First-principles data

[r2SCAN] Ni12GaAs3 (space group P4/mmm): shortest Ni–As bond length = 2.46 Å, distance between nearest nickel atoms = 2.49 Å, shortest Ni–Ga bond length = 2.51 Å
[r2SCAN+rVV10] Cs2Ce2PuS6 (space group C2/m): shortest Pu–S bond length = 2.78 Å, shortest Ce–S bond length = 2.79 Å, shortest Cs–S bond length = 3.53 Å
[r2SCAN+U+rVV10] Cs2TiI4 (space group Fmmm): shortest Ti–I bond length = 2.91 Å, shortest Cs–I bond length = 3.79 Å
[r2SCAN] Ba3Au3Ga (space group C2/m): shortest Au–Ga bond length = 2.55 Å, distance between nearest gold atoms = 3.09 Å, shortest Ba–Au bond length = 3.41 Å